Simulation summary

MgO (space group Fm-3m), Ti on Mg's site, charge +2, no free-carrier scattering, 1e20 defects/cm³; r²SCAN + T-matrix and Boltzmann transport (remark: this method missed its lab check on dopants that give free carriers; the defect's scattering is probably a little low); mean phonon-defect scattering rate (2 THz): 0.11 ns⁻¹; mean phonon-defect scattering rate (3 THz): 0.56 ns⁻¹; mean phonon-defect scattering rate (4 THz): 2.2 ns⁻¹; mean phonon-defect scattering rate (6 THz): 69 ns⁻¹; mean phonon-defect scattering rate (8 THz): 98 ns⁻¹; mean phonon-defect scattering rate (12 THz): 150 ns⁻¹
gaseous SnOCl, name: chlorooxotin; ωB97X-D3(BJ); zero-point energy: 0.067 eV
alpha-Al2O3 (space group R-3c), F on O's site next to F on O's site, charge 0, atom: F with 2 Al at 1.74 to 1.82 Å, part of the defect; HSE06 ΔSCF on r²SCAN geometries (remark: such values missed their lab check, which had only other elements); core-level F 1s binding-energy shift (relative to F on O's site at charge +1): -2.07 eV
one potassium atom on free-standing graphene with a six-atom hole (one ring) whose 6 rim atoms each carry one fluorine atom; RPBE on r²SCAN+rVV10 geometries (remark: the same calculation in r2SCAN+rVV10 missed its lab check); binding energy (at its deepest site, against the free atom, positive if bound): 1.17 eV; energy relative to the free atom (at the transition state for passing through): 0.79 eV; energy relative to an adatom on the pristine sheet (at its deepest site): -0.28 eV; energy relative to an adatom on the pristine sheet (at the transition state for passing through): 1.68 eV